Simulation summary

We ran r2SCAN on orthorhombic hafnium gallium germanide HfGaGe (space group No. 74) and found that its ρ_calc is 10.09 g/cm^3, its mean NN distance is 2.658 angstrom, its lattice constant a is 4.918 angstrom, its unit-cell edge length b is 6.010 angstrom, its lattice constant c is 7.147 angstrom and its Ge-site bond length averaged over the 6 nearest neighbours is 2.757 angstrom.
We ran r2SCAN on Ti2TaAlC2 (space group P3m1) and found that its ρ_calc is 7.050 g/cm^3, its mean NN distance is 2.245 angstrom, its lattice constant a is 3.091 angstrom, its lattice constant c is 18.65 angstrom and its mean radius of the first coordination shell around the tantalum site is 2.203 angstrom.
When triclinic Li₂Sr₂BrCl₅ (space group No. 1) is calculated with HSE06, the ρ_calc is 2.771 g/cm^3, the mean NN distance is 2.542 angstrom, the lattice constant a is 7.029 angstrom, the unit-cell edge length b is 6.986 angstrom, the lattice constant c is 7.367 angstrom and the Sr-site bond length averaged over the 6 nearest neighbours is 2.929 angstrom.
We ran r2SCAN on LaV2CoIr (space group Cmcm) and found that its ρ_calc is 9.273 g/cm^3, its mean NN distance is 2.526 angstrom, its lattice constant a is 5.905 angstrom, its unit-cell edge length b is 10.14 angstrom, its lattice constant c is 5.884 angstrom and its V-site bond length averaged over the 4 nearest neighbours is 2.397 angstrom.
We ran r2SCAN on LaZrCo2Si2 (space group P-3m1) and found that its ρ_calc is 6.324 g/cm^3, its mean NN distance is 2.588 angstrom, its lattice constant a is 4.148 angstrom, its lattice constant c is 7.121 angstrom and its Si-site bond length averaged over the 4 nearest neighbours is 2.458 angstrom.
We ran HSE06 on monoclinic RbCsI₂Se₆ (space group No. 6) and found that its ρ_calc is 3.970 g/cm^3, its mean NN distance is 2.714 angstrom, its lattice constant a is 5.800 angstrom, its unit-cell edge length b is 7.790 angstrom, its lattice constant c is 8.808 angstrom and its β (conventional cell) is 96.13 degrees.
When WV3S6Te2 (space group P3m1) is calculated with r2SCAN+rVV10, the ρ_calc is 5.532 g/cm^3, the mean NN distance is 2.431 angstrom, the lattice constant a is 3.278 angstrom, the lattice constant c is 25.29 angstrom and the V-site bond length averaged over the 6 nearest neighbours is 2.426 angstrom.
When orthorhombic barium silver molybdenum sulfide BaAg₂MoS₄ (space group No. 23) is calculated with r2SCAN (remark: not the ground state), the ρ_calc is 4.905 g/cm^3, the mean NN distance is 2.468 angstrom, the lattice constant a is 6.673 angstrom, the unit-cell edge length b is 7.195 angstrom, the lattice constant c is 8.141 angstrom and the Mo-site bond length averaged over the 4 nearest neighbours is 2.303 angstrom.